[rev-vdW-DF2] 2H-WS2, uniaxially strained by +2% along [1-100]: calculated smallest direct gap = 1.700 eV; vs experimental value: unstrained WS2 (P63/mmc): smallest direct gap 2.0 eV (300 K, A exciton transition energy, exciton binding not added)
[r²SCAN] rhombohedral Rb2K2BeP2 (rubidium potassium beryllium phosphide) [R-3m]: electron effective mass = 0.32 electron masses
[PET-OMat-S (machine-learned potential)] rocksaline MgMoN2, uniaxially strained by -1% along [0001]: energy relative to the unstrained cell = 1.350 meV/atom, uniaxial stress, positive in tension = -4.610 GPa
[PET-MAD-S 1.6 (machine-learned potential)] cubic Mo7Ir intermetallic [Pm-3]: shear modulus (Hill average) = 98.76 GPa, Young's modulus (Hill average) = 257.0 GPa, elastic constant C11 = 418.7 GPa, elastic constant C12 = 113.7 GPa, elastic constant C44 = 73.30 GPa, Poisson's ratio (Hill average) = 0.301
[HSE06] tetragonal ZrPd intermetallic [P4/nmm], in the unit cell of TaPd (remark: doubtful): mean Fermi velocity = 3.819 10⁵ m/s
[HSE06] cubic RhIr7 intermetallic [Fm-3m]: calculated band gap = 0.00 eV
[HSE12s] orthorhombic PbSnSeTe [Amm2], ε_biax = +2% in the (010) plane, all other strains zero: calculated smallest direct gap = 0.851 eV
[LDA] Cs2MoOBr5 [I4mm] (remark: doubtful: it includes the strain energy of another functional's geometry): formation energy = -1.63 eV per atom
[rSCAN] cubic IrPdCuGa intermetallic [F-43m], +2% equibiaxial strain in (001): calculated band gap = 0.00 eV
[SevenNet-0 (machine-learned potential)] cubic RuNiP (ruthenium nickel phosphide) [F-43m]: volume = 13.2 Å³ per atom
[r²SCAN] trigonal CoNiW2P4 (cobalt nickel tungsten phosphide) [P-3m1] (remark: without LO-TO splitting): highest zone-center phonon = 398 cm⁻¹
[PBEsol] rhombohedral InAl3N4 (indium aluminum nitride) [R3m]: calculated smallest direct gap = 1.283 eV
[DD-RSH-CAM] orthorhombic Mg3ZnO4 (magnesium zinc oxide) [Pmmm], uniaxially strained by -3% along [010], zero transverse strain: calculated band gap = 6.93 eV
[PBEsol] tetragonal Sc3GaN4 (scandium gallium nitride) [I4/mmm], pressurized to 10 GPa: volume = 10.3 Å³ per atom
[MACE-MPA-0 (machine-learned potential)] trigonal Sc2O2Se [P-3m1]: formation energy = -3.04 eV per atom
[r²SCAN] monoclinic Na2Se5 (sodium selenide) [C2/m]: mean distance from the Se site to its first shell of neighbours = 2.901 Å
[r²SCAN+D3(BJ)-ATM] monoclinic K4H2SeSI2 [Pm]: hole mass (harmonic mean over directions) = 1.616 m_e, highest zone-centre vibration of the computed cell = 2648 cm⁻¹, energy of mixing from K2HSI and K2HSeI in the P21/m structure = 1.363 meV/atom
[r²SCAN] NiAs-type TiSe [P63/mmc], +2% biaxial strain in the (11-20) plane, other dimensions held: lowest optical phonon at the zone centre (negative if imaginary) = 158.2 cm⁻¹
[r²SCAN] tetragonal NaMgAsO4 [I-4], pressurized to 10 GPa: volume = 12.7 Å³ per atom
[r²SCAN] orthorhombic NaAlSTe [I212121]: hole mass (harmonic mean over directions) = 1.273 m_e, highest zone-centre vibration of the computed cell = 433.3 cm⁻¹
[mTASK] Sc2InAlN4 [R3m]: hole mass (harmonic mean over directions) = 0.603 m_e
[PBEsol] tetragonal AgAlS2 (silver aluminum sulfide) [P-4m2]: mean electronic relative permittivity = 6.138, long-wavelength refractive index (mean over directions) = 2.477, birefringence (extraordinary less ordinary index) = 0.134; vs experimental value: AgAlS2 (chalcopyrite, I-42d): refractive index 2.3
[r²SCAN] trigonal MgP2O6 [P-31m]: lowest optical phonon at the zone centre (negative if imaginary) = 288.4 cm⁻¹
[PET-OMat-S+D3(BJ) (machine-learned potential)] rhombohedral In3GaSe2S2 [R3m], -1% equibiaxial strain in (0001): energy relative to the unstrained cell = 1.399 meV/atom, mean in-plane stress, positive in tension = -0.902 GPa